Computed values

[DFT-PBEsol] Hf2InC MAX phase in P63/mmc: D(E) averaged from about 0.4 eV below to about 0.4 eV above EF = 0.262 states/eV per atom
[OFR2] Pd13B2 in P-1, C on the B site (CB), 1 of 4 replaced: D(E) averaged from about 0.4 eV below to about 0.4 eV above EF = 0.988 states/eV per atom
[r2SCAN+rVV10] 1T-NbTe2, Pb on the Nb site (PbNb), 11.1% Pb-doped (remark: doubtful: the cells may differ in a second way, such as a distortion that only some of them made, so their differences needn't come from the stated change): D(E) averaged from about 0.4 eV below to about 0.4 eV above EF = 0.483 states/eV per atom
[HISS] Zr3AgZn2 in P4/mmm: D(E) averaged from about 0.4 eV below to about 0.4 eV above EF = 0.505 states/eV per atom
[DFT-HSE06] Zr4Sb2AsP in P-3m1: D(E) averaged from about 0.4 eV below to about 0.4 eV above EF = 0.247 states/eV per atom
[r2SCAN+D3(BJ)-ATM] Sn3Ge3Si2 in Pm: D(E) averaged from about 0.4 eV below to about 0.4 eV above EF = 0.043 states/eV per atom
[DFT-r2SCAN] Ti6Co7Al16 in Fm-3m, Fe substituting for Co (site 1 of 2), 1 in 7: D(E) averaged from about 0.4 eV below to about 0.4 eV above EF = 0.629 states/eV per atom, spin polarization ratio near the Fermi energy = -27.14 %, total magnetic moment per cell = 3.944 μB, maximum atom-resolved spin moment = 1.260 μB
[DFT-r2SCAN] SrCr4Se8 in R-3m, Nb on the Cr site (NbCr) (site 1 of 2), 1 of 8 replaced: D(E) averaged from about 0.4 eV below to about 0.4 eV above EF = 0.280 states/eV per atom, spin polarization ratio near the Fermi energy = 66.68 %, total magnetic moment per cell = 19.51 μB, maximum atom-resolved spin moment = 3.015 μB
[N12] HfNb3CN2 in C2, Mo substituting for Nb (site 3 of 3), 1 in 15: D(E) averaged from about 0.4 eV below to about 0.4 eV above EF = 0.421 states/eV per atom
[DFT-HSE06] Au6AgSn5 in Pm, Mg substituting for Ag, 1 in 4: D(E) averaged from about 0.4 eV below to about 0.4 eV above EF = 0.303 states/eV per atom
[DFT-r2SCAN] Ba2CuO2IBr in I4mm: D(E) averaged from about 0.4 eV below to about 0.4 eV above EF = 0.208 states/eV per atom
[DFT-r2SCAN] GaBAsSb in Pmm2, neutral Sb-on-Ga antisite (SbGa), simulation box of 32 atoms: D(E) averaged from about 0.4 eV below to about 0.4 eV above EF = 0.163 states/eV per atom
[r2SCAN+rVV10] TaTiNb2Zn12 in I4/mmm: D(E) averaged from about 0.4 eV below to about 0.4 eV above EF = 0.411 states/eV per atom, mixing energy relative to TaNbZn6 and TiNbZn6 in the P4/mmm structure = -3.516 meV atom⁻¹
[DFT-r2SCAN] HfNiP in Pnma, Y substituting for Hf, 1 in 8: D(E) averaged from about 0.4 eV below to about 0.4 eV above EF = 0.458 states/eV per atom
[r2SCAN-L] MgCo6P4 in P-6m2, Te on the P site (TeP) (9-fold site), 1 of 12 replaced: D(E) averaged from about 0.4 eV below to about 0.4 eV above EF = 0.629 states/eV per atom
[DFT-PBEsol] ZrTe in P-6m2, Cd on the Zr site (CdZr), 1 of 18 replaced: D(E) averaged from about 0.4 eV below to about 0.4 eV above EF = 0.361 states/eV per atom
[r2SCAN+rVV10] ZrMoSeTe3 in P3m1, neutral Zr-on-Mo antisite, 24-atom cell: D(E) averaged from about 0.4 eV below to about 0.4 eV above EF = 0.533 states/eV per atom
[DFT-PBEsol] Ni3Ag6InSb in Cm: D(E) averaged from about 0.4 eV below to about 0.4 eV above EF = 0.520 states/eV per atom
[GAM] Y4PtAu3 in Pmm2, neutral Pt vacancy, 32-atom cell: D(E) averaged from about 0.4 eV below to about 0.4 eV above EF = 0.822 states/eV per atom
[DFT-r2SCAN] Sr2HfCoO6 in I4/mmm: D(E) averaged from about 0.4 eV below to about 0.4 eV above EF = 0.342 states/eV per atom, spin polarization ratio near the Fermi energy = -91.45 %, maximum atom-resolved spin moment = 0.720 μB
[rMS-RPBEl] A15 V3Pd, Ti on the vanadium site (Ti_V), 1 of 24 replaced: D(E) averaged from about 0.4 eV below to about 0.4 eV above EF = 1.248 states/eV per atom
[vdW-DF-C09] Ag3SF2 in C2/m, Br on the S site (BrS), 1 of 5 replaced: D(E) averaged from about 0.4 eV below to about 0.4 eV above EF = 0.295 states/eV per atom
[DFT-HSE06] TiNi3Si8 in R-3m: D(E) averaged from about 0.4 eV below to about 0.4 eV above EF = 0.295 states/eV per atom
[DFT-PBEsol] Sc2CoSiGe in C2/m: D(E) averaged from about 0.4 eV below to about 0.4 eV above EF = 0.652 states/eV per atom, Voigt–Reuss–Hill shear modulus = 79.96 GPa, Hill Young's modulus EH = 197.5 GPa, highest Γ-point phonon frequency of the simulation cell = 418.0 cm-1, ν (Hill average) = 0.235, polycrystalline longitudinal sound velocity = 6.673 km s⁻¹
[DFT-PBEsol] Pd2Au5Ag2 in C2/m: D(E) averaged from about 0.4 eV below to about 0.4 eV above EF = 0.326 states/eV per atom
[DFT-r2SCAN] Y3PdAg2 in P4/mmm: D(E) averaged from about 0.4 eV below to about 0.4 eV above EF = 0.687 states/eV per atom
[DFT-r2SCAN] Pt5SnSb in P4/mmm, Cd substituting for Sb, 1 in 4: D(E) averaged from about 0.4 eV below to about 0.4 eV above EF = 0.272 states/eV per atom
[DFT-r2SCAN] W5MoN6 in P3m1, neutral vacancy on the N sublattice (VN) (site 2 of 6), simulation box of 48 atoms: D(E) averaged from about 0.4 eV below to about 0.4 eV above EF = 0.645 states/eV per atom
[DFT-PBEsol] Cr2TiZr2N5 in R3m, neutral vacancy on the Zr sublattice (VZr) (site 1 of 2), simulation box of 40 atoms (remark: not the ground state): D(E) averaged from about 0.4 eV below to about 0.4 eV above EF = 0.369 states/eV per atom, spin polarization ratio near the Fermi energy = 6.61 %, total magnetic moment per cell = 17.36 μB, maximum atom-resolved spin moment = 2.123 μB
[rev-vdW-DF2] NbMo3Se7Te in P1, Al on the Mo site (AlMo) (next to 5 Se and 1 Te), 1 of 6 replaced: D(E) averaged from about 0.4 eV below to about 0.4 eV above EF = 0.524 states/eV per atom
[SCAN+rVV10] SiTe in P-3m1 (remark: doubtful): D(E) averaged from about 0.4 eV below to about 0.4 eV above EF = 0.152 states/eV per atom
[DFT-PBEsol] CrGeO4 in I41md, neutral vacancy on the O sublattice (VO) (next to 2 Cr and 1 Ge), simulation box of 36 atoms: D(E) averaged from about 0.4 eV below to about 0.4 eV above EF = 0.243 states/eV per atom, spin polarization ratio near the Fermi energy = 98.60 %, total magnetic moment per cell = 14 μB, maximum atom-resolved spin moment = 1.990 μB